Simulation summary

compound & space group & case & functional & remark & E_surf [J m-2] \\
\hline
Ta₄AuSiC₂ & P6̄m2, #187 & (112̄0) slab, t_film = 7.9 Å & hybrid DFT (HSE06) & doubtful: it includes the strain energy of another functional's geometry & 2.68 \\